Simulation summary

| crystal | space group | system | functional | ΔEf [eV] |
|---|---|---|---|---|
| CdZnSi₂As₄ | I4̄ | neutral V_Si, Si-rich chemical potentials | DFT (r2SCAN) | 2.22 |